Calculated properties

Formula & Space group & System & Method & Result \\
\hline
NbIrGa5 & P4/mmm & - & LDA (VWN) & near-Fermi-level density of states (DOS, window half-width ≈ 0.2 eV) 0.487 states/eV per atom \\
Y2CoWO6 & R-3 & spins alternating (10-11) planes & DFT (PBEsol) & magnetization M 0.1 μB per atom \\